Calculated properties

NiAs-type aluminium phosphide, Nb incorporated on the Al sublattice, site fraction 1/24 | PBEsol | density of states within about 0.4 eV of the Fermi energy 0.234 states/eV per atom
orthorhombic La5Ru2Au (space group Fmmm) | OFR2 | density of states within about 0.4 eV of the Fermi energy 0.938 states/eV per atom
TiNb5 (space group C2/m) | PBEsol | density of states within about 0.4 eV of the Fermi energy 1.445 states/eV per atom
orthorhombic ordered Mo0.5W0.5Co2Ni (space group Cmmm) | r2SCAN | density of states within about 0.4 eV of the Fermi energy 1.089 states/eV per atom | Voigt–Reuss–Hill shear modulus 129.9 GPa | E_VRH 338.3 GPa | enthalpy of mixing ΔH_mix from the I4/mmm end members WCo2Ni and MoCo2Ni -0.042 meV atom⁻¹ | Voigt-Reuss-Hill Poisson ratio ν_VRH 0.302 | v_L (polycrystal) 6.299 km s⁻¹
orthorhombic Zr2TiN (space group Immm), neutral Ti self-interstitial, cell size N_atoms = 36 | r2SCAN | density of states within about 0.4 eV of the Fermi energy 0.723 states/eV per atom
tetragonal Ti8MnFe5Pd2 (space group I4/mmm) | PBEsol | density of states within about 0.4 eV of the Fermi energy 0.795 states/eV per atom | spin polarization P close to the Fermi level 3.54 % | maximum local spin moment 0.198 Bohr magnetons | enthalpy of mixing ΔH_mix from the P4/mmm end members Ti4Mn3Pd and Ti4Fe3Pd -15.48 meV atom⁻¹
hexagonal Ti3Pd3Ge2Si (space group P-62m) | PBEsol (remark: doubtful: the average over energy may be far from the value at the Fermi level itself, and can even change the other way) | density of states within about 0.4 eV of the Fermi energy 0.649 states/eV per atom
Y-124 (Y-124), Li incorporated on the Cu sublattice (site 1 of 2), doped with 25% lithium | MS1 | density of states within about 0.4 eV of the Fermi energy 0.429 states/eV per atom
IrSn (space group P-3m1) | MS-B86bl | density of states within about 0.4 eV of the Fermi energy 0.426 states/eV per atom
TiMnCu4In2 (space group P4/mmm), V substituting for Mn, 1 in 4 | r2SCAN | density of states within about 0.4 eV of the Fermi energy 0.395 states/eV per atom | spin polarization P close to the Fermi level 13.01 % | total magnetization of the cell 15.27 Bohr magnetons | maximum local spin moment 3.972 Bohr magnetons
Ta3Mo2 (space group R-3m) | HSE12 | density of states within about 0.4 eV of the Fermi energy 0.593 states/eV per atom
Cu2GeSe3 (space group Cm), Co substituting for Ge, 1 in 5 | r2SCAN | density of states within about 0.4 eV of the Fermi energy 0.279 states/eV per atom | spin polarization P close to the Fermi level 15.89 % | total magnetization of the cell 2.036 Bohr magnetons | maximum local spin moment 2.012 Bohr magnetons